Computed values

Formula & Symmetry & Theory & Remark & net magnetic moment μ [μB/atom] \\
\hline
NaSb$_{3}$O$_{4}$Br$_{2}$ & Amm2 & r2SCAN+rVV10 & - & 0.00 \\
Ti2O(PO4)2 & C2/m & r²SCAN & - & 0.00 \\
wurtzite-derived Zn$_{2}$PN$_{3}$ & - & r2SCAN+rVV10 & - & 0.00 \\
ZnNa$_{2}$GeO$_{4}$ & Pmn2$_{1}$ & r²SCAN & - & 0.00 \\
BiMg$_{3}$Sb & P3m1 & r2SCAN+rVV10 & - & 0.00 \\
RuMn$_{3}$ & Fm$\bar{3}$m & r²SCAN & - & 1.05 \\
SnP$_{2}$Se$_{6}$ & R3 & r2SCAN+rVV10 & - & 0.00 \\
KSbS$_{2}$ & C2/c & r2SCAN+rVV10 & - & 0.00 \\
ScGaO3 & R-3 & r²SCAN & - & 0.00 \\
Mg$_{2}$Ca$_{6}$N & Fm$\bar{3}$m & r²SCAN & the magnetic order is undecided & 0.11 \\
C-type lutetium disilicate & - & r²SCAN & - & 0.00 \\
TlMgSc & P6$_{3}$/mmc & r²SCAN & - & 0.00 \\